ScAlCO in P3m1 / hybrid DFT (HSE06) / limited electron m*_DOS (HSE06): 1.77 m0
CaYZnGaAs₂O₂ in R3m / hybrid DFT (HSE06) / limited electron m*_DOS (HSE06): 0.16 m0
InAlS2 in I4/mcm / hybrid DFT (HSE06) / limited electron m*_DOS (HSE06): 0.23 m0
Ga5AsN6 in Cmc21, carriers: electrons / hybrid DFT (HSE06) / limited electron m*_DOS (HSE06): 0.63 m0